First-principles data

Zr2Se3 in Immm by r2SCAN+D4 -> ΔEf -1.5 eV atom⁻¹
AgCu5S4 in Cm by DFT-r2SCAN -> ΔEf -0.2 eV atom⁻¹